{"formula": "monoclinic La₃P₂S", "sg": "C2/m", "xc": "BEEF-vdW", "volume per atom [Å^3/atom]": 27.2}
{"formula": "rhombohedral Ga₅AlP₂As₄", "sg": "R3", "xc": "DFT-LDA", "me* [mₑ]": 0.11}
{"formula": "rhombohedral RbYIn₂F₆", "sg": "R3", "case": "under 3 GPa", "xc": "GGA-PBEsol", "lowest Γ-point phonon frequency excluding acoustic modes (imaginary reported as negative) [1/cm]": 46.63}
{"formula": "hexagonal tungsten mononitride", "sg": "P6̄m2", "case": "under +1.5% shear between [0001] and [11̄00]", "xc": "r2SCAN meta-GGA", "remark": "without LO-TO splitting", "highest Γ-point phonon frequency [1/cm]": 494}
{"formula": "tetragonal FrInO₂", "sg": "I4̄2d", "case": "ε_[100] = -1%, uniaxial", "xc": "GGA-PBEsol", "static dielectric constant κ": 13.5}
{"formula": "trigonal CsKRb₂Te₂", "sg": "P3̄m1", "xc": "PET-OMAD-S (machine-learned potential)", "K0 [GPa]": 14}
{"formula": "trigonal InGaAlN₃", "sg": "P3m1", "xc": "GGA-PBEsol", "remark": "doubtful", "static dielectric constant κ": 11.2}
{"formula": "monoclinic Ag₂HgSiSSe₃", "sg": "Cm", "xc": "r2SCAN meta-GGA", "lowest Γ-point phonon frequency excluding acoustic modes (imaginary reported as negative) [1/cm]": 19.57}